Computed values

Crystal & Case & Theory & Remark & d$_{NN}$ of Co [Å] \\
\hline
interstitial Co in amorphous TeO$_2$ & charge +2, mean over cells' lowest sites & r²SCAN & this method missed its lab check; a learned potential made the glass & 1.90 \\
interstitial Co in amorphous SnO$_2$ & charge +2, mean over cells' lowest sites & r²SCAN & this method missed its lab check; a learned potential made the glass & 1.93 \\